Computed values

With DFT (r2SCAN), we obtain for the (010) surface of monoclinic AuBiCaSe3 (P2_1/m, no. 11) (8.1 Å thick) an E_vac − E_CBM of 3.76 eV.

With GW (G₀W₀@r²SCAN), we obtain for orthorhombic GaInP2 (Pmc2_1, no. 26) a calculated bandgap energy of 1.91 eV. In the lab, GaInP2 (phase not stated) shows a band gap of 1.8 eV.

Calculations on the (010) surface of CaZnAs (C2/m) (6.3 Å film) with PET-OMAD-S (machine-learned potential) yield a surface energy of 0.64 J/m².

Calculations on the (10-11) surface of rhombohedral Sn4Ti7 (R-3m, no. 166) (9.5 Å thick) with r²SCAN+D3(BJ)-ATM yield a DOS near EF (about ±0.2 eV) of 0.993 states/eV per atom.

With hybrid DFT (HSE06), we obtain for the (0001) surface of rhombohedral AgRu2Y4 (R-3m, no. 166) (7.7 Å thick) (remark: doubtful: it includes the strain energy of another functional's geometry) a surface energy of 1.01 J/m².

Calculations on monoclinic As3Ga3In5Sb5 (Cm, no. 8) with hybrid DFT (HSE06) yield a calculated HOMO-LUMO gap of 0.000 eV.

With r²SCAN+D3(BJ)-ATM, we obtain for Se-site I (ISe) in 2H-niobium diselenide (P6_3/mmc, no. 194) (1 out of 16) (remark: doubtful: the cells may differ in a second way, such as a distortion that only some of them made, so their differences needn't come from the stated change) a DOS near EF (about ±0.4 eV) of 0.564 states/eV per atom.

Calculations on Mn-site Ni (NiMn) in cubic FeMnSi2 (Fm-3m, no. 225) (1 out of 8) with r²SCAN-L (remark: doubtful: it includes the strain energy of another functional's geometry) yield a substitution energy E_sub of -0.44 eV.

Calculations on the (100) surface of tetragonal Te4V (P4/mcc, no. 124) (12.7 Å thick) with DFT (LDA) (remark: doubtful: it includes the strain energy of another functional's geometry) yield a surface energy of 0.24 J/m².

With vdW-DF3-opt1, we obtain for a (100) film of BaPd2Sb2 (about 7 Å thick) a calculated bandgap energy of 0.00 eV.

Calculations on tetragonal Mg2PdSc2 (I4/mmm, no. 139) with optB88-vdW yield a DOS near EF (about ±0.2 eV) of 0.693 states/eV per atom.

With DFT (r2SCAN), we obtain for Zr4O (R-3) a unit cell dimension a of 5.653 Å and a lattice parameter c of 31.11 Å.

Calculations on the (010) surface of orthorhombic CdHgMgS3 (Imm2, no. 44) (4.1 Å thick) with hybrid DFT (HSE06) yield an average nearest-neighbour interatomic distance of 2.419 Å, a film thickness measured between the outermost atomic centers of 2.664 Å and a separation of the closest pair of atoms of 2.376 Å.

Calculations on monoclinic BaIn2P2 (C2/m, no. 12) with r²SCAN0 yield a calculated bandgap energy of 1.46 eV.

Calculations on a neutral vacant Li site (VLi) in rhombohedral LiO6Ti3 (R3, no. 146) (relative to the pure elements, supercell of 40 atoms) with DFT (PBEsol) yield a defect formation energy of 2.16 eV.

Calculations on YMoN3 (P21/m) with TM yield a reciprocal of the direction-averaged inverse hole effective mass of 0.738 mₑ.